* hafnium titanium lanthanum barium oxide glass (Hf0.48Ti0.22La0.2Ba0.1O1.8): r2SCAN+rVV10 (remark: a learned potential made the glass) harmonic specific heat at 500 K 0.378 J g⁻¹ K⁻¹, harmonic specific heat at 600 K 0.390 J g⁻¹ K⁻¹
* amorphous Hf54Zr20Y15Si11 oxynitride with 35% N: r2SCAN+rVV10 (remark: a learned potential made the glass; this method failed its lab check; its conductivities tend to be low) Allen–Feldman thermal conductivity κAF at T = 600 K 0.941 W m⁻¹ K⁻¹